Calculated properties

compound	symmetry	system	method	remark	result
trimolybdenum silicide (Mo3Si)	Pm-3n	lithium diffusion by exchange with a vacancy, on Mo's site, paired with a vacancy of Mo	optB86b-vdW on r²SCAN geometries	not checked against measurements	binding energy of the solute–vacancy pair (positive values mean binding) 0.16 eV
anatase titania	-	substitutional cobalt impurity at the titanium site (CoTi), charge -1, spin 2, about Cs symmetry, nucleus: O with 2 Ti at 1.92 to 1.93 Å and 1 Co at 1.96 Å, 1.96 Å from the atom with the most spin	PBEsol on HSE06 geometries	-	isotropic ¹⁷O hyperfine constant A_iso -13.5 MHz; electron–nuclear dipolar coupling constant T for ¹⁷O (A∥ = A_iso + 2T) -3.37 MHz; oxygen-17 quadrupole coupling constant (QCC) 0.58 MHz; spin density integrated over the atom's Voronoi cell 0.210 electrons
a-In-Zn-O (cation ratio In:Zn = 2:1)	-	O atom (bonded to 2 In and 2 Zn; 3.58 Å from the defect) at interstitial H (charge +1; as a hydroxyl; nearest metals In at 2.7 Å, In at 2.8 Å, Zn at 2.8 Å, In at 2.9 Å and In at 3.1 Å)	r2SCAN	not checked against measurements; a learned potential made the glass; without the cell's charged background, about 0.2 eV higher per unit of positive charge; with the core hole its sign may differ	O 1s BE shift (initial state only) vs. mean O BE of the defect-free film -0.40 eV; initial-state O 1s core-level shift (CLS) from the same atom's binding energy in the pristine structure -0.04 eV
Si dangling bond (backed by two N and one O) with the Si replaced by As, near the Si4O5N2/Si(001) interface	-	1.9 Å into the amorphous Si4O5N2 from interface 1	r2SCAN	one site in one model; shallow levels aren't counted	charge state of lowest formation energy over the whole Si band gap 0.00 e
alpha-quartz silicon dioxide	-	magnesium–magnesium defect pair (MgSi–MgSi), charge -1, spin 1/2, about C1 symmetry, nucleus: Mg with 4 O at 1.84 to 2.20 Å, part of the defect, 4.64 Å from the atom with the most spin	HSE06	the isotropic part lacks core polarization	isotropic hyperfine constant a(²⁵Mg) 0.00 MHz; anisotropic ²⁵Mg hyperfine coupling constant b (A∥ = a + 2b) -0.04 MHz
reaction Co(EtCp)2(g) + 5 CH3CH(CH3)OH(g) → Co(s) + 5 CH3C(CH3)O(g) + 7 C2H4(g)	-	-	rev-vdW-DF2	this method missed its lab check, putting depositions too far uphill	electronic contribution to the reaction energy 5.62 eV; ΔrG at 200 °C, pi = 1 bar for every gas -0.25 eV; ΔrG at 300 °C, pi = 1 bar for every gas -1.32 eV; ΔrG at 400 °C, pi = 1 bar for every gas -2.38 eV
aqueous cleavage of the Si-O bond of Si(OSiH3)3-OH (a cluster model of SiO2) by OH⁻ with N(CH3)4⁺	-	3 further explicit waters, etchant at 1 mol/L, its parts already together, associative path	r²SCAN-D4/SMD//B3LYP-D4	this method missed its lab check; the change with temperature is unreliable	log10 of the Eyring rate constant per bond (s⁻¹) at 80 °C and 1 M preassociated etchant 2.8
amorphous indium gallium zinc oxide with an atomic ratio of In:Ga:Zn = 2:3:1	-	In atom (with a share of the trapped electrons; neighbours O at 2.08, 2.12, 2.12 and 2.36 Å; nearest metal Zn at 2.53 Å; 2.2 Å from the defect) at an O vacancy with one H 2.9 Å away (charge -1; as H on metal; the missing O was bonded to 2 In and 2 Ga; the metals nearest to the vacant site are Zn at 0.9 Å, In at 2.2 Å, In at 2.4 Å, Ga at 2.6 Å and Zn at 3.4 Å)	r2SCAN	such values missed their lab check, which had only other elements; a learned potential made the glass; metals trap two of the electrons, and in HSE06 such forms are almost never as stable as charge +1	nuclear quadrupole interaction constant C_Q(¹¹⁵In) -268 MHz; asymmetry parameter of the nuclear quadrupole interaction 0.33
interstitial H in non-crystalline In-Hf oxide of metal ratio In:Hf = 5:1	-	charge -1, with H bonded to In at 1.85 Å, In at 1.90 Å, and 2.47 Å from the nearest O	r2SCAN	a learned potential made the glass; this method's wavenumbers just missed their lab check	harmonic ν_max of H 1630 cm-1; net Bader charge of H -0.46 e
Ti2AlN	P63/mmc	Sn on N's site	PBEsol on r²SCAN geometries	not checked against measurements	heat of solution of tin (references: bulk Sn, N2) 10.18 eV
wurtzite AlN	P63mc	Li on Al's site next to Ti on Al's site, charge 0, spin 1/2, about Cs symmetry, nucleus: Al with 4 N at 1.87 to 1.91 Å, 1.89 Å from the atom with the most spin, mean of 2 alike	PBEsol on HSE06 geometries	the isotropic part lacks core polarization	²⁷Al Fermi contact coupling A_iso -19.4 MHz; ²⁷Al anisotropic hyperfine constant b (A∥ = a + 2b) 0.67 MHz
H interstitial in amorphous In-Si-Zn-O (In:Si:Zn = 3:1:2)	-	145-atom sample no. 5	r²SCAN + transition-state theory	a learned potential made the glass; not checked against measurements	H/D diffusivity ratio, DH/DD, at 100 °C 2.4; H/D diffusivity ratio, DH/DD, at 200 °C 1.9; H/D diffusivity ratio, DH/DD, at 300 °C 1.7; H/D diffusivity ratio, DH/DD, at 400 °C 1.6
a-In-Ga-O (cation ratio In:Ga = 1:1)	-	O atom (neighbours In at 2.05 Å (which has 4 O), In at 2.19 Å (5 O), In at 2.22 Å (6 O)), defect-free, quenched sample 6, 1 eV broadening, energy scale calibrated to ZnO's measured peak	r²SCAN with half a core hole	such values missed their lab check; a learned potential made the glass	O K-edge absorption threshold (taken at a cross-section of 0.25 Mb) 530.88 eV; centroid energy of the O K-edge absorption spectrum between 528 and 548 eV 538.16 eV; O K-edge XAS peak position (1st of 4 peaks) 532.7 eV; photon energy of O K-edge absorption peak 2 of 4 534.0 eV; O K-edge XANES peak position (peak 3 of 4) 537.7 eV; O K-edge XAS peak position (4th of 4 peaks) 545.2 eV
transition state of the gas-phase oxygen transfer Mo(EtCp)2 + N2O → MoO(EtCp)2 + N2	-	singlet path	ωB97X-D3(BJ)	-	imaginary-mode wavenumber (magnitude) 255 cm-1; r_Mo–N (extra reactant–reactant bond) 2.19 Å; Mo-N Mayer bond order (extra bond between the reactants) 0.45; sum of Hirshfeld charges on the atoms of the first reactant 0.55 e
zinc-blende gallium(III) phosphide	-	substitutional arsenic impurity at the gallium site (AsGa), net spin 1 μB at charge +1 and 0 μB at charge 0	r2SCAN	such barriers missed their lab check, and real ones can be far lower	nonradiative electron capture barrier in the Marcus approximation, charge state +1 before capture 1.05 eV; height of the crossing point above the initial-state minimum in the configuration coordinate diagram, hole capture at q = 0 0.97 eV; ΔEb for h⁺ capture (Marcus), initial charge state 0 0.74 eV
bare Pt(111) surface	-	ordered monolayer of the alcohol C12H26O (R-OH → RO* + ½ H2, R = dodecyl), 4.28 molecules per nm², 2 per cell	rev-vdW-DF2	not checked against measurements	SAM formation energy per molecule vs the unfunctionalized surface and gas-phase precursor (negative if exothermic) -0.54 eV; reaction energy per unit area relative to the uncoated surface and gas-phase molecules (negative = favorable) -2.3 eV/nm²; work function of the bare surface 5.99 eV
fluorinated monoclinic HfO2(-111) with a surface F density of 18.3 × 10¹⁴ cm⁻²	-	N atom (bonded to 3 Si) of intact adsorbed trisilylamine, coverage 0.76 per nm²	PBEsol ΔSCF on r²SCAN+rVV10 geometries	not checked against measurements; the surface is metastable, as it has a lower form; a bond of the surface opens	N 1s core-level shift with respect to N bound to 3 Si atoms in gaseous SiH3(NSi2H6) -0.21 eV
zinc-blende BP	F-43m	Ca on B's site	r2SCAN	-	nearest-neighbour Ca–P distance, charge state +1 2.37 Å; magnitude of the Ca displacement from its lattice site for defect charge +1 0.85 Å; nearest-neighbour Ca–P distance, charge state 0 2.40 Å; magnitude of the Ca displacement from its lattice site for defect charge 0 0.84 Å; nearest-neighbour Ca–P distance, charge state -1 2.45 Å; magnitude of the Ca displacement from its lattice site for defect charge -1 0.84 Å
gaseous MgH(NEt2)	-	name: (diethylamido)hydridomagnesium	B2GP-PLYP-D3(BJ)//ωB97X-D3(BJ)	not checked against measurements	ionization energy without geometry relaxation 7.38 eV; adiabatic ionization energy (AIE) 7.11 eV
β-Si3N4(0001) covered with NH2 (6.0 nm⁻²) and NH (6.0 nm⁻²)	-	band of the symmetric N-H stretch of weakly hydrogen-bonded NH2 bonded to Si (one mode per cell) at the reacting site after the step N-H* + Hf(NMe2)4 → N-Hf(NMe2)3* + HNMe2, 1.5 nm² cell	PBEsol	such values missed their lab check in r2SCAN+rVV10; the product may have lower forms	harmonic wavenumber 3394 cm-1
the reaction Ir(MeCp)(chd)* → Ir(MeCp)* + chd* on Ir(111) precovered with 3.7 NH per nm²	-	1.61 nm² cell, chd: 1,3-cyclohexadiene	harmonic transition-state theory on optB88-vdW//rev-vdW-DF2	the same calculation in rev-vdW-DF2 missed its lab check on clean surfaces' barriers; the layer has a lower arrangement that the search missed; the search may have missed a lower arrangement of the layer; the path may rise further; only an estimate, as no saddle converged; may be too fast, as any rise to the separated fragments isn't counted	log10 k_fwd (s⁻¹) at 200 °C 2.5; log10 k_fwd (s⁻¹) at 300 °C 4.3; log10 k_fwd (s⁻¹) at 400 °C 5.6; log10 of the reactive sticking coefficient at 300 °C, neglecting site blocking by the layer -4.0
amorphous TeO2 with one added Ru atom	-	charge +1, Fermi level at mid-gap, mean over cells' lowest sites	r²SCAN+rVV10 on r²SCAN geometries	not checked against measurements; a learned potential made the glass	heat of solution relative to bulk Ru 0.86 eV; formation energy with μ_Ru set to the energy of an isolated Ru atom -5.81 eV
substrate-free alpha-Al2O3 film (R-3c corundum) with (0001) orientation and 7 layers of cations	-	indexed on a 4.8 × 4.8 × 13.0 Å cell, 2×2 cell, bare, doped with 1 In for Al per 78 Å² cell, dopants in the outermost cation layer	LDA on r²SCAN+rVV10 geometries	not checked against measurements	solution energy (taking up bixbyite In2O3 and giving off corundum) 0.545 eV per In; Δ(E_vac,near − E_vac,far) on doping (faces near to and far from the dopants) -0.44 eV
amorphous indium gallium zinc oxide with an atomic ratio of In:Ga:Zn = 1:3:2	-	Ga atom (bonded to 5 O; 2.68 Å from the defect) at interstitial H (charge -1; as a hydroxyl; nearest metals Ga at 2.5 Å, Zn at 2.5 Å, Zn at 2.6 Å, Ga at 2.7 Å and In at 2.9 Å)	LAK on r²SCAN geometries	such values missed their lab check; a learned potential made the glass; metals trap two of the electrons, and in HSE06 such forms are almost never as stable as charge +1; includes a lasting rearrangement of the glass	⁷¹Ga quadrupolar coupling constant C_Q 15.9 MHz
INT3, cleavage of Si-O by the F⁻ ion in water, cluster Si(OSiH3)F2-OSiH3 (model of SiO2)	-	4 further explicit waters, etchant at 1 mol/L, associative path; at this point: adduct	B3LYP-D4/C-PCM	-	Si(central)–O(leaving) bond length 1.949 Å
bare MgO(100)	-	N atom (bonded to C and W) of intact adsorbed W(NtBu)2(NMe2)2, coverage 0.57 per nm²	PBEsol ΔSCF on r²SCAN+rVV10 geometries	not checked against measurements; less sure, as electrons probably drifted into a level that the hole pulls down	core-level N 1s binding-energy shift (relative to N bonded to C and W in gaseous W(NtBu)2(NMe2)2) -0.50 eV
fivefold-coordinated site on GaF3(01-12)	-	ligand transfer F* + SiHCl(CH3)2 → Cl* + SiHF(CH3)2, which hands Cl to a top Ga atom (originally bonded to 5 F), 2.01 nm² cell	ωB97M-V//r²SCAN+rVV10	not checked against measurements	most strongly bound state energy found, relative to the isolated reactants -2.06 eV
polar Pca2₁ Hf0.75Zr0.25O2 containing Ga on 6.25% of cation sites together with compensating O-site vacancies on 1.56% of O sites	-	stress-free, one quasi-random Hf23Zr7Ga2O63 cell, uniform polarization reversal with oxygen crossing the cation planes, through Pbcm	r²SCAN+rVV10	-	volume per cation site (TS) 32.33 Å^3; theoretical band gap Eg (at the transition state) 3.81 eV
a single Bi adatom at a B step (with a triangular microfacet) of Ru(0001)	-	-	r²SCAN+rVV10	this method missed its lab check on barriers; the program warned about an electronic state; the slab's magnetism may be an artefact	step-edge exchange barrier for downward transport, referenced to the adatom at the upper edge 0.960 eV; Ehrlich–Schwoebel barrier for exchange (step-descent saddle energy minus terrace saddle energy) 0.886 eV
monoclinic ZrO2	P21/c	Ge on Zr's site next to Hf on Zr's site, charge +1, spin 1/2, about C1 symmetry, nucleus: O with 3 Zr at 2.06 to 2.15 Å, 2.62 Å from the atom with the most spin	HSE06	-	isotropic ¹⁷O hyperfine constant A_iso -11.0 MHz; electron–nuclear dipolar coupling constant T for ¹⁷O (A∥ = A_iso + 2T) -12.1 MHz; oxygen-17 quadrupole coupling constant (QCC) -0.66 MHz; nuclear quadrupole coupling asymmetry η 0.85; spin density integrated over the atom's Voronoi cell 0.070 electrons; Ns↑ − Ns↓ in the atom's PAW sphere 0.002 electrons
WO3 (amorphous)	-	reaction W-O + H2S → W-SH + H-O of one molecule with one W-O bond, at one 2.02 Å bond picked as typical, with the attacked W bonded to 5 O, and the leaving O to 2 W at an angle of 170° to the bond	PBE0-D3(BJ) on r²SCAN+rVV10 geometries	the same calculation in r2SCAN+rVV10 missed its lab check on reaction energies; a learned potential made the glass; other bonds change too; its cells are open ones, with large voids; the search is unsure in glasses with a metal; the attacked bond doesn't fully break	net reaction energy E_rxn (reference: molecule in vacuum and empty glass matrix, negative values favorable) -0.33 eV
a shorted capacitor of wurtzite Al0.67Sc0.33N (0001) between W(110) electrodes	-	8 cation planes thick, ordered alloy with zigzag chains of the rarer cation, bcc W strained to fit the film, abrupt single-domain model, with 1 N added for each outermost cation at its top interface, at the top electrode	LDA on r²SCAN+rVV10 geometries	the same calculation in r2SCAN+rVV10 missed its lab check; an electrode reconstructed; includes any change in the interface's bonding	change in the interfacial barrier EC − EF on ferroelectric switching (P away from minus toward the electrode) 0.36 eV